Simulation summary

According to r2SCAN+rVV10, K2PdSe2 in Immm has a shear modulus of 18 GPa and a Young's modulus of 45 GPa.
According to r2SCAN+rVV10, Sc4Sb3Se in Cmmm has a shear modulus of 47 GPa and a Young's modulus of 116 GPa.
At the r2SCAN meta-GGA level, FeRh4Si2 in R-3m shows a shear modulus of 95 GPa and a Young's modulus of 250 GPa.
According to r2SCAN+rVV10, CaMg2P2 in P-3m1 has a shear modulus of 47 GPa and a Young's modulus of 112 GPa.
At the r2SCAN meta-GGA level, Pd2Se in Pnma shows a shear modulus of 16 GPa and a Young's modulus of 46 GPa.
At the r2SCAN+rVV10 level, Zn3CrO6 in P-1 shows a shear modulus of 40 GPa and a Young's modulus of 106 GPa.
At the r2SCAN+rVV10 level, Ca2MnS3 in Pnma shows a shear modulus of 28 GPa and a Young's modulus of 72 GPa.
According to r2SCAN meta-GGA, NdAlGe in I41md has a shear modulus of 57 GPa and a Young's modulus of 139 GPa.
At the r2SCAN meta-GGA level, KY(SeO3)2 in Pnma shows a shear modulus of 19 GPa and a Young's modulus of 48 GPa.
At the r2SCAN meta-GGA level, KInCr2O8 in C2/m shows a shear modulus of 16 GPa and a Young's modulus of 40 GPa.
According to r2SCAN meta-GGA, RuRh7 in Fm-3m has a shear modulus of 170 GPa and a Young's modulus of 426 GPa.
According to r2SCAN meta-GGA, RbGe in I41/acd has a shear modulus of 10 GPa and a Young's modulus of 24 GPa.